Compound; Case; Functional; Remark; Result
glassy Ga2O3; "Ga atom (bonded to 4 O; 3.37 Å from the defect) at an O vacancy holding two H (charge +2; as one H on metal and a hydroxyl; the missing O was bonded to 3 Ga; nearest metals Ga at 1.7 Å, Ga at 2.1 Å, Ga at 2.9 Å, Ga at 3.3 Å and Ga at 3.4 Å)"; HSE06 on r2SCAN geometries; "such values missed their lab check; a learned potential made the glass"; NQCC C_Q for Ga-71 22.1 MHz
amorphous In-Ga oxide (In:Ga = 1:2); "Ga atom (bonded to 6 O; to 5 O without the defect; 2.35 Å from the defect) at interstitial H (charge -1; as a hydroxyl; nearest metals Ga at 2.3 Å, Ga at 2.5 Å, In at 2.5 Å, Ga at 2.9 Å and In at 3.0 Å)"; LAK on r2SCAN geometries; "such values missed their lab check; a learned potential made the glass; metals trap two of the electrons, and in HSE06 such forms are almost never as stable as charge +1; includes a lasting rearrangement of the glass; the sign means little, as η is near 1"; NQCC C_Q for Ga-71 12.2 MHz
amorphous ternary oxide containing gallium and zinc in a mole ratio of 2 to 1; "Ga atom (neighbours O at 1.83, 1.83, 1.83 and 1.89 Å; nearest metal Zn at 2.73 Å; 3.57 Å from the defect) at interstitial H (charge +1; as a hydroxyl; nearest metals Ga at 2.2 Å, Ga at 2.4 Å, Ga at 2.6 Å, Ga at 3.1 Å and Zn at 3.3 Å)"; DFT-r2SCAN; "such values missed their lab check; a learned potential made the glass"; "NQCC C_Q for Ga-71 21.4 MHz; asymmetry η_Q of the quadrupole coupling tensor 0.56"
amorphous ternary oxide containing gallium and zinc in a mole ratio of 5 to 1; Ga atom (bonded to 4 O at 1.81 to 1.88 Å) (the highest in coupling of 3 such), defect-free, quenched sample 5; r2SCAN with semicore states; "such values missed their lab check; a learned potential made the glass"; NQCC C_Q for Ga-71 24.9 MHz
amorphous ternary oxide containing indium and gallium in a mole ratio of 1 to 5; "Ga atom (bonded to 4 O; 3.41 Å from the defect) at an O vacancy holding one H (charge -1; as H on metal; the missing O was bonded to 1 In and 2 Ga; nearest metals Ga at 1.8 Å, In at 2.1 Å, Ga at 2.1 Å, Ga at 3.4 Å and Ga at 3.6 Å)"; HSE06 on r2SCAN geometries; "such values missed their lab check; a learned potential made the glass; metals trap two of the electrons, and in HSE06 such forms are almost never as stable as charge +1"; NQCC C_Q for Ga-71 -22.5 MHz
amorphous In-Ga-Zn oxide (In:Ga:Zn = 1:4:1); "Ga atom (bonded to 4 O; 3.28 Å from the defect) at an O vacancy (charge 0; the missing O was bonded to 1 In and 2 Ga; nearest metals Ga at 1.8 Å, In at 1.8 Å, Ga at 2.6 Å, Ga at 3.3 Å and Ga at 3.3 Å)"; LAK on r2SCAN geometries; "such values missed their lab check; a learned potential made the glass"; NQCC C_Q for Ga-71 9.7 MHz